{"formula": "CoAl5", "sg": "P2/m", "xc": "r²SCAN", "remark": "without LO-TO splitting", "ω_max(Γ) [1/cm]": 426}